Calculated properties

stannic selenide (SnSe2), Zr substitutional on Sn in a sheet, 1-in-12 replacement
functional: PET-OMat-S (machine-learned potential)
substitution energy: -2.56 eV

Ga2AsBi (R3m)
functional: PBEsol
lattice constant a: 4.243 Å
lattice constant c: 20.93 Å
density: 6.463 g/cm³
mean distance to the nearest neighbour: 2.538 Å
shortest distance between two atoms: 2.466 Å

ZnK4As2(11-20) (R-3m), slab thickness = 14.2 Å
functional: PBEsol
electron affinity: 2.48 eV

SnGe2Si9 (P31m)
functional: PBEsol
density: 3.337 g/cm³
mean distance to the nearest neighbour: 2.384 Å
lattice constant a: 6.777 Å
lattice constant c: 6.466 Å
mean distance from Sn to its 4 nearest neighbours: 2.556 Å
mean distance from Ge to its 4 nearest neighbours: 2.378 Å

Ni5Pd (P2/m)
functional: PBEsol
magnetic moment: 0.59 μB per atom

smithsonite (ZnCO3) (R-3c), Sb substituting for Zn, 1 in 8
functional: LAK
theoretical widest gap near the Fermi level: 3.370 eV
theoretical gap between filled and empty levels: 0.000 eV

NiCoSi2(100) (Pmn2_1), slab thickness = 9.5 Å
functional: PW91
density of states within about 0.2 eV of the Fermi level: 0.426 states/eV per atom

Ba4In2S5Te2 (P4/mbm), neutral In vacancy, 26-atom cell
functional: PBE
largest shift of a host atom: 0.300 Å